Simulation summary

compound & space group & system & method & remark & result & experiment \\
\hline
orthorhombic Cr3Nb & Immm, no. 71 & cell parameters taken from VCr3 & DFT (r2SCAN) & - & lowest optical phonon at the zone centre (negative if imaginary) 231.7 cm⁻¹ & - \\
rhombohedral Zn3Mg2Se4Te & R3m, no. 160 & uniaxial strain ε = -3.6% along [1-100] & DFT (PBEsol) & - & volume 25 Å³/atom & - \\
tetragonal CoRuSc4 & I422, no. 97 & - & DFT (PBEsol) & - & lowest optical phonon at the zone centre (negative if imaginary) 76.84 cm⁻¹ & - \\
orthorhombic ZnCo2Ge & Cmmm, no. 65 & - & DFT (PBEsol) & doubtful: it relaxed to a cell whose proportions differ from the given one's by over 8% & density of states within about 0.4 eV of the Fermi level 0.614 states/eV per atom; highest zone-centre vibration of the computed cell 282.6 cm⁻¹ & - \\
wadsleyite (Mg2SiO4) & Imma, no. 74 & - & DFT (PBEsol) & - & calculated smallest direct gap 4.629 eV & Mg2SiO4 (forsterite, Pnma): band gap = 8.4 eV (single crystal) \\
rhombohedral Ga2In5As7 & R3m, no. 160 & cell parameters taken from In5Ga2P7 & DFT (PBEsol) & doubtful: the gap is so narrow that the bands may be crossed or inverted & calculated smallest direct gap 0.113 eV & - \\
triclinic AuSCl & P-1, no. 2 & - & r2SCAN+D3(BJ) & - & lowest optical phonon at the zone centre (negative if imaginary) 56.03 cm⁻¹ & - \\
trigonal Ti2ZrS3Se3 & P3m1, no. 156 & - & DFT-LDA & - & density of states within about 0.2 eV of the Fermi level 0.210 states/eV per atom & - \\